Formula & Space group & Functional & Calculated band gap [eV] \\
\hline
B2NP & Pmn2_1, #31 & HSE06 & 1.27 \\
SrPb2Se3 & P-3m1, #164 & HSE06 & 1.57 \\